Formula; Case; Method; Remark; Hf-177 isotropic HFCC [MHz]; Dipolar ¹⁷⁷Hf hyperfine coupling constant T (A∥ = a_iso + 2T) [MHz]
m-HfO₂; oxygen–titanium defect pair (Oᵢ–Ti_Hf), charge -1, spin 1/2, about C1 symmetry, nucleus: Hf with 8 O at 2.06 to 2.31 Å, 2.18 Å from the atom with the most spin; r2SCAN on HSE06 geometries; "this charge is never the stable one; the isotropic part lacks core polarization"; -18.8; -0.68